Ga4P2AsSb (space group P3m1), -2% uniaxial strain along [1-100] by PET-OMat-S (machine-learned potential) => volume 24 Å^3/atom
B2 PdCu by DFT (PBEsol) (remark: without LO-TO splitting) => highest optical phonon frequency at Γ 223 cm^-1
Fe3Pt6MnNi2 (space group C2/m) by PBEsol+SOC (remark: not the ground state) => DOS near E$_{F}$ (about ±0.4 eV) 1.012 states/eV per atom, largest atomic spin magnetic moment 3.394 Bohr magnetons, magnitude of the largest atomic orbital magnetic moment 0.068 Bohr magnetons
cubic PtGe$_{2}$ (space group #225), on the lattice of PtSn2 by SCAN => calculated energy gap 0.0 eV; vs experimental value: unstrained PtGe2 (Pnnm): band gap 0 eV (metallic, no gap)
tetragonal MgZnGe$_{2}$As$_{4}$ (space group #82) by PBEsol+D3(BJ) => K$_{0}$ 69 GPa
rhombohedral ScGaN$_{2}$ (space group #166), -2% uniaxial strain along [0001] by r2SCAN meta-GGA => lattice parameter along the a axis 3.130 Å, c lattice constant 14.57 Å, calculated density 5.749 g/cm3, average nearest-neighbor distance 2.163 Å, shortest center-to-vertex distance in the Ga coordination polyhedron 2.148 Å, longest Ga bond length in the first coordination shell 2.148 Å
tetragonal Sr$_{2}$NbO$_{4}$ (space group #139) by MACE-MPA-0 (machine-learned potential) => formation energy per atom -2.9 eV/atom
tetragonal SrMgPdSi$_{2}$ (space group #119) by SG4 => volume 19 Å^3/atom